Crystal  Symmetry  System  Theory  Remark  Substitution energy [eV]
TeSe2  C2  Al substituting for Te, 1 in 8  r2SCAN+rVV10  doubtful: it includes the strain energy of another functional's geometry  -1.32
Ti2AlC MAX phase  P63/mmc, hexagonal  zinc-for-titanium substitution (Zn_Ti), 1 out of 16  vdW-DF-cx  doubtful: it includes the strain energy of another functional's geometry  3.20
MgAg2In  Fm-3m  Pt substituting for Ag, 1 in 16  DFT (r2SCAN)  -  -1.45
Zr2Ni2P3  P-1, triclinic  iron-for-nickel substitution (Fe_Ni) (site 1 of 2), 1 out of 8  DFT (r2SCAN)  -  0.84
Y2RhSi3  P63/mmc, hexagonal  tantalum-for-yttrium substitution (Ta_Y) (next to 12 Si), 1 out of 8  hybrid DFT (HSE06)  doubtful: it includes the strain energy of another functional's geometry  2.71
Zr4RuN2  Cmcm  Hf substituting for Zr (next to 2 N and 2 Ru), 1 in 16  PET-MAD-S 1.6 (machine-learned potential)  -  0.03
ZnVO3  Cmcm, orthorhombic  nitrogen-for-oxygen substitution (N_O) (4-fold site), 1 out of 18  DFT (PBEsol)  -  2.72
Nb4W2RuCu  R-3m  Ta substituting for W, 1 in 8  hybrid DFT (HSE06)  -  0.20